Hf$_2$V$_3$Ga [P6$_3$/mmc, hexagonal] by DFT (r2SCAN) → compression modulus 117 GPa
CaFeO$_2$ [P2$_1$/m, monoclinic] by r2SCAN+U → compression modulus 128 GPa
Fr$_5$Sr$_3$PtBi$_3$ [Pmn2$_1$, orthorhombic] by r2SCAN+rVV10 → compression modulus 18 GPa
CoNi$_4$Cu [Pmmm, orthorhombic] by DFT (r2SCAN) → compression modulus 210 GPa
Lu$_3$InC [P6$_3$/mmc, hexagonal] by DFT (r2SCAN) → compression modulus 65 GPa
Fe$_3$WO$_6$ [R$\bar{3}$, rhombohedral] by r2SCAN+U → compression modulus 143 GPa
VMnH$_4$ [I4$_1$/amd, tetragonal] by DFT (r2SCAN) → compression modulus 102 GPa
ZrNbFe$_3$Ga [P$\bar{3}$m1, trigonal] by DFT (r2SCAN) → compression modulus 150 GPa
WRe3C2 [P-6m2] by DFT (r2SCAN) → compression modulus 409 GPa
ZnBe$_3$WN$_4$ [R3m, rhombohedral] by DFT (r2SCAN) → compression modulus 246 GPa
ZrMn$_2$GaGe [I4mm, tetragonal] by DFT (r2SCAN) → compression modulus 104 GPa
NiTeO$_4$ [Pnc2, orthorhombic] by r2SCAN+U → compression modulus 166 GPa